Ti4MoCo3 (P4/mmm) by vdW-DF-C09 → density of states within about 0.2 eV of the Fermi level 0.922 states/eV per atom
MnAlSi (P4/nmm) by optB86b-vdW → density of states within about 0.2 eV of the Fermi level 0.545 states/eV per atom, spin polarisation near the Fermi level -56.84 %, largest spin moment on one atom 1.572 μB
LaScSe2 (R-3m) by LDA → density of states within about 0.2 eV of the Fermi level 0.550 states/eV per atom, mean Fermi velocity 5.605 10⁵ m/s
ScZrSi (P4/nmm), (100) surface, 4.0 Å thick film by WC → density of states within about 0.2 eV of the Fermi level 1.485 states/eV per atom
Au3Sn4 (C2/m) by HSEsol → density of states within about 0.2 eV of the Fermi level 0.330 states/eV per atom
TiIr2RhAl4 (R-3m), (11-20) surface, 6.4 Å thick film by HSE06 (remark: not the ground state) → density of states within about 0.2 eV of the Fermi level 0.275 states/eV per atom, spin polarisation near the Fermi level 18.93 %, largest spin moment on one atom 1.101 μB
Fe2Ni (Pnma), (100) surface, 10.0 Å film by PBEsol → density of states within about 0.2 eV of the Fermi level 1.008 states/eV per atom, spin polarisation near the Fermi level -43.81 %, largest spin moment on one atom 2.920 μB
HfTiNbSi6 (Imm2), (110) surface, 4.6 Å thick film by HSE06 (remark: doubtful) → density of states within about 0.2 eV of the Fermi level 0.353 states/eV per atom
CaZn2AlSi, (100)-oriented film, t_film ≈ 12 Å, surface ∥ parent {100}_tet, Ba replacing the outermost Ca by HSE06 (remark: doubtful) → density of states within about 0.2 eV of the Fermi level 0.290 states/eV per atom
ZrIrPdAl (F-43m) by r2SCAN → density of states within about 0.2 eV of the Fermi level 0.529 states/eV per atom, mean Fermi velocity 4.912 10⁵ m/s
TiV4Pt5 (P4/mmm) by HSE06 → density of states within about 0.2 eV of the Fermi level 0.534 states/eV per atom
Hf3TiBi2P2 (P3m1), (11-20) surface, 5.6 Å film by GAM (remark: doubtful) → density of states within about 0.2 eV of the Fermi level 0.408 states/eV per atom